First-principles data

1. clean CoSi2(111) with the surface stacking sequence Si/Co/Si, surface Co atom (bonded to 7 Si, and to Si of the adsorbate; 0.5 Å below the adsorbate-free surface's top heavy atom) beside reacted SiH2I2 (split into SiH2 (on Co and Si) and 2 × I (on Co and Si)), adsorbed at a surface density of 0.91 × 10¹⁴ per cm²: r2SCAN on r2SCAN+rVV10 geometries (remark: other products may be lower) Bader charge of Co (ground state) -1.15 e, Bader charge of Co (with the core hole, counting its charge) -0.82 e
2. clean Co(0001), surface Co atom (bonded to 9 Co, and to 2 C of the adsorbate; 0.1 Å above the adsorbate-free surface's top heavy atom; one of 2 alike) beside reacted thiophene (rearranged), adsorbed at a surface density of 1.19 × 10¹⁴ per cm²: r2SCAN on r2SCAN+rVV10 geometries (remark: other products may be lower) Bader charge of Co (ground state) 0.16 e, Bader charge of Co (with the core hole, counting its charge) 0.04 e, local spin moment of Co (ground state) 1.62 μB, local spin moment of Co (with the core hole) 0.38 μB
3. additional Co atom in carbon-doped oxide (SiCOH) with one methyl per Si atom, charge state q = +1, lowest-energy site per supercell, averaged over supercells: r2SCAN (remark: the glass is a bond-switching model) Bader charge of Co 0.81 e, net spin moment 2 μB
4. isolated Co atom on suspended defect-free graphene, strained 2% biaxially in tension, as adsorbed: r2SCAN+rVV10 Bader charge of Co 0.35 e, shortest Co-C distance 2.24 Å